| Crystal | Symmetry | System | Theory | Remark | Result |
|---|---|---|---|---|---|
| monoclinic Os2P2NCl | Pc | -2.25% strain along [010], no Poisson relaxation | LDA | - | theoretical band gap 0.16 eV |
| orthorhombic CSiO4 | C222_1 | - | r2SCAN | - | hole mass (harmonic mean over directions) 1.947 m_e; shear modulus (Hill average) 70.46 GPa; Young's modulus (Hill average) 153.2 GPa; highest zone-centre vibration of the computed cell 1223 cm⁻¹ |
| cubic rubidium aluminate | Fd-3m | -1.6% (111) biaxial strain | PBEsol | - | theoretical smallest direct gap 3.364 eV |
| VMnAg5 | Cm | - | PET-OMat-S (machine-learned potential) | not the ground state | lowest optical phonon at the zone centre (negative if imaginary) 76.73 cm⁻¹ |